| crystal | system | theory | remark | oxygen-17 quadrupolar coupling C_Q [MHz] |
|---|---|---|---|---|
| InGaZnO₄ quenched into the amorphous state at 270 K ps⁻¹ | O atom (bonded to 1 In and 2 Ga at 1.86 to 2.22 Å), defect-free, melt-quenched sample 7 | r²SCAN with semicore states | such values missed their lab check; a learned potential made the glass | 5.58 |